Computed values

Q: What does r2SCAN give for a Zn atom (bonded to 5 O at 1.93 to 2.21 Å) in amorphous InGaZnO4 cooled from the melt at 3 K/ps (quenched, defect-free, sample ID 5) (remark: such values missed their lab check; a learned potential made the glass)?
A: The electric quadrupole interaction constant C_Q(⁶⁷Zn) is -17.9 MHz and the electric-field-gradient (EFG) asymmetry η is 0.11.